Simulation summary

Task: estimate the HSE06 result for Cu2InGaSe4 [I-4].
Answer: E_mix (ref. CuGaSe2 and CuInSe2, both I-42d) 2.786 meV atom⁻¹